Calculated properties

Crystal & Symmetry & Case & Method & Remark & Isotropic ²⁹Si hyperfine coupling a [MHz] & Axial ²⁹Si hyperfine coupling b (A∥ = a + 2b) [MHz] \\
\hline
4H-SiC & P63mc & Al on Si's site next to F on C's site, 4H polytype, charge +1, spin 1/2, on the hexagonal site of Si and the quasi-cubic site of C, about Cs symmetry, nucleus: Si with 4 C at 1.84 to 1.90 Å, 3.15 Å from the atom with the most spin & HSE06 hybrid DFT & this charge is never the stable one; the isotropic part lacks core polarization & -94.4 & -1.59 \\